KHg2, (110)-oriented slab, about 11 Å thick, with indium in place of the outermost mercury
functional: vdW-DF-cx
DOS near E_F (about ±0.2 eV): 0.569 states/eV per atom

CuPt-ordered In2AsSb in R3m, (11-20) surface, 8.9 Å film
functional: CHGNet 0.3.0 (machine-learned potential)
surface energy: 0.13 J/m^2